## Sr3Ga2O6 in I4/mmm
DFT-HSE06 results
calculated band-gap energy: 2.85 eV

## LaNdO$_{2}$Te in I4mm
DFT-HSE06 results
heat of formation: -3.12 eV atom⁻¹

## SbAsTe$_{2}$Se in P3m1
HSE06, on the structure from r²SCAN+rVV10, of the electrons alone, at long wavelengths results
optical birefringence from the HSE06 hybrid functional: 1.859
index of refraction calculated with HSE06: 5.126

## chalcopyrite zinc silicon diphosphide in I$\bar{4}$2d
DFT-r2SCAN results
shear modulus: 60 GPa
Young modulus: 148 GPa